According to DD-PBE0 on r2SCAN geometries, an extra Zn atom in amorphous MgSiO3 (charge +2, Fermi level at mid-gap, mean over cells' lowest sites) (remark: not checked against measurements; a learned potential made the glass) has a solution energy (against a free Zn atom) of -2.60 eV.
According to PBEsol on r2SCAN geometries, an extra Au atom in amorphous HfSiO4 (charge +1, Fermi level at mid-gap, mean over cells' lowest sites) (remark: not checked against measurements; a learned potential made the glass) has a solution energy (against bulk Au) of 1.85 eV and a solution energy (against a free Au atom) of -1.88 eV.
According to RPBE on r2SCAN geometries, a vanadium atom occupying an Al lattice site in Ti2AlN (P6_3/mmc, #194) (remark: not checked against measurements) has a solution energy (against bulk V and bulk Al) of 1.34 eV.
According to PBEsol on r2SCAN geometries, an extra Zr atom in amorphous Ru72B28 (relaxed from the largest voids, mean over sites) (remark: not checked against measurements; a learned potential made the glass) has a solution energy (against bulk Zr) of -0.80 eV.
According to r2SCAN, Re on Ti's site in Ti3SiC2 (P63/mmc) (the lowest of the inequivalent sites) (remark: not checked against measurements) has a solution energy (against bulk Re and bulk Ti) of 1.66 eV.
According to r2SCAN, a substitutional Pt atom in Os (P6_3/mmc, #194) (remark: not checked against measurements) has a solution energy (against bulk Pt) of 0.51 eV.
According to r2SCAN+rVV10 on r2SCAN geometries, an extra Pt atom in fluorosilicate glass (SiOF) with 7% F (q = 0, ensemble mean over amorphous models, lowest-energy site in each) (remark: not checked against measurements; the glass is a bond-switching model) has a solution energy (against bulk Pt) of 3.70 eV and a solution energy (against a free Pt atom) of -2.41 eV.
At the RPBE on r2SCAN geometries level, an Ag atom occupying a Si lattice site in TiSi2 (Cmcm, #63) (lowest-energy inequivalent site) (remark: not checked against measurements) shows a solution energy (against bulk Ag and bulk Si) of 0.81 eV.
At the r2SCAN+rVV10 level, one triplet O2 molecule in a-Ta3N5 (lowest-energy site in one cell, centered 1.89 Å from the nearest atom of the pristine glass, shortest contact O–N 2.27 Å) (remark: not checked against measurements; a learned potential made the glass; bonds of the glass change; the search can miss sites where the gas takes an electron or reacts; for the intact gas, which may also react with the glass; the gas is partly an ion, which semilocal DFT favours; some of the gas's spin passes to the glass) shows a solution energy (from the free gas, negative if bound) of 0.67 eV and a zero-point correction to the solution energy of 0.06 eV.
According to r2SCAN, a Sn atom occupying a Pt lattice site in PtAl2 (Fm-3m, #225) (rich limits from the elemental reference phases or the onset of spontaneous vacancy formation, neglecting secondary compound phases) (remark: not checked against measurements) has a solution energy (Pt-rich, Sn from bulk Sn) of 2.83 eV and a solution energy (Al-rich, Sn from bulk Sn) of -0.07 eV.
According to RPBE on r2SCAN geometries, an In atom occupying a N lattice site in MoN (Pnma, #62) (rich limits from the elemental reference phases or the onset of spontaneous vacancy formation, neglecting secondary compound phases) (remark: not checked against measurements; the perfect host can distort, which makes this less sure) has a solution energy (Mo-rich, In from bulk In) of 8.08 eV and a solution energy (N-rich, In from bulk In) of 8.52 eV.
According to optB86b-vdW on r2SCAN geometries, Fe on Rh's site in RhSi (Pnma) (rich limits set by the pure elements or spontaneous vacancies, ignoring other compounds) (remark: not checked against measurements) has a solution energy (Rh-rich, Fe from bulk Fe) of 1.17 eV and a solution energy (Si-rich, Fe from bulk Fe) of -0.40 eV.
According to PBEsol on rescaled r2SCAN geometries, H trapped at a vacancy of B in NbB2 (P6/mmm) (H next to 1 B, including the vacancy's formation, H taken from H2 gas, removed B referred to the pure element) (remark: not checked against measurements; the real crystal is probably full of vacancies, unlike this ideal one) has a solution energy (without zero-point energy) of 0.94 eV and a solution energy (with zero-point energy from r2SCAN) of 1.02 eV.
According to PBEsol on r2SCAN geometries, interstitially incorporated Si in amorphous Mo2C (initially placed in the largest voids and relaxed, averaged over sites) (remark: not checked against measurements; a learned potential made the glass) has a solution energy (against bulk Si) of 0.20 eV.
At the RPBE on r2SCAN geometries level, Au on C's site in MoC (P-6m2) (remark: not checked against measurements) shows a solution energy (against bulk Au and diamond) of 8.33 eV.
According to DD-PBE0 on r2SCAN geometries, an extra Fe atom in organosilicate glass (SiCOH) with CH2 as a quarter of its bridges (charge +1, Fermi level at mid-gap, mean over cells' lowest sites) (remark: not checked against measurements; the glass is a bond-switching model) has a solution energy (against a free Fe atom) of -0.84 eV.
At the RPBE on r2SCAN geometries level, V on Mo's site in Mo2C (Pbcn) (remark: not checked against measurements) shows a solution energy (against bulk V and bulk Mo) of -0.65 eV.
According to PBEsol on rescaled r2SCAN geometries, B trapped at a vacancy of Al in AuAl2 (Fm-3m) (B next to 7 Al and 1 Au, one Au atom moved from its own site to a site of Al, including the vacancy's formation, B taken from B2H6 with release of H2, removed Al referred to the pure element) (remark: not checked against measurements) has a solution energy (without zero-point energy) of 2.40 eV and a solution energy (with zero-point energy from r2SCAN) of 2.03 eV.
At the r2SCAN level, an interstitial Ni atom in organosilicate glass (SiCOH) with 25% CH2 bridges (charge state +2, E_F at midgap, averaged over the lowest-energy site of each cell) (remark: not checked against measurements; the glass is a bond-switching model) shows a solution energy (against bulk Ni) of 5.29 eV and a solution energy (against a free Ni atom) of 0.70 eV.
According to RPBE on r2SCAN geometries, interstitially incorporated B in amorphous ZrB2 (initially placed in the largest voids and relaxed, averaged over sites) (remark: not checked against measurements; a learned potential made the glass) has a solution energy (against bulk B) of -0.31 eV.
According to r2SCAN, Rh on Ta's site in Ta4N5 (I4/m) (rich limits set by the pure elements or spontaneous vacancies, ignoring other compounds) (remark: not checked against measurements) has a solution energy (Ta-rich, Rh from bulk Rh) of 4.31 eV and a solution energy (N-rich, Rh from bulk Rh) of 2.35 eV.
According to PBEsol on r2SCAN geometries, an extra Au atom in amorphous Ti35Al15N50 (relaxed from the largest voids, mean over sites) (remark: not checked against measurements; a learned potential made the glass; the glass settled further at some sites) has a solution energy (against bulk Au) of 0.76 eV.
According to HSE06 on r2SCAN geometries, an interstitial Rh atom in organosilicate glass (SiCOH) with 25% CH2 bridges (charge state -1, E_F at midgap, averaged over the lowest-energy site of each cell) (remark: not checked against measurements; the glass is a bond-switching model) has a solution energy (against a free Rh atom) of -0.51 eV.
According to RPBE on r2SCAN geometries, a Pd atom occupying a C lattice site in TaC (Fm-3m, #225) (remark: not checked against measurements) has a solution energy (against bulk Pd and diamond) of 3.93 eV.